First-principles data

PET-MAD-S 1.6 (machine-learned potential) predicts that BaSrAu2S2Br2 in P4mm has a formation energy of -1.37 eV atom⁻¹.

SevenNet-l3i5 (machine-learned potential) predicts that IrRhCoCu in P3m1 has a formation energy of 0.01 eV atom⁻¹.

LAK gives the tantalum nickel germanide TaNi₆Ge in P4/mmm, tetragonal (remark: doubtful: it includes the strain energy of another functional's geometry) a formation energy of -0.17 eV atom⁻¹.

RPA@PBEsol gives WCo2Ni in I-4m2 (remark: doubtful: it includes the strain energy of another functional's geometry) a formation energy of 0.05 eV atom⁻¹.

r2SCAN+D3(BJ) predicts that Ga₂GeSe₅ in Cmcm, orthorhombic (remark: doubtful: it includes the strain energy of another functional's geometry) has a formation energy of -0.30 eV atom⁻¹.

PET-OMat-S (machine-learned potential) gives the gold silicide Au₄Si in I-42m, tetragonal a formation energy of -0.04 eV atom⁻¹.

SevenNet-l3i5 (machine-learned potential) predicts that the zirconium nickel germanide Zr₃Ni₄Ge₄ in Immm, orthorhombic has a formation energy of -0.76 eV atom⁻¹.

HSE06 hybrid DFT gives the cobalt zinc germanide Co₆ZnGe in P4/mmm, tetragonal (spin-polarized, FM) (remark: doubtful) a formation energy of -0.14 eV atom⁻¹.

DFT-LDA gives Li5RuO4 in C2/m a formation energy of -1.90 eV atom⁻¹.

rVV10 predicts that C₁₈H₄Cl₄Sb₄S₄ in P-1, triclinic has a formation energy of 0.16 eV atom⁻¹.

MS2 gives the rubidium strontium cadmium antimonide Rb₂SrCdSb₂ in P-4m2, tetragonal a formation energy of -0.60 eV atom⁻¹.

r2SCAN meta-GGA gives lithium phosphate in Pnma, orthorhombic a formation energy of -2.59 eV atom⁻¹. Experiment gives Li3PO4 (phase not stated) a formation enthalpy of -2095.8 kJ/mol (298.15 K).